First-principles data

[HSE06] D0a NbNi3, -3% uniaxial strain along [100], other dimensions held: density of states within about 0.2 eV of the Fermi energy = 0.389 states/eV per atom, energy relative to the unstrained structure = 14.08 meV per atom, σ (uniaxial, tension positive) = -12.82 GPa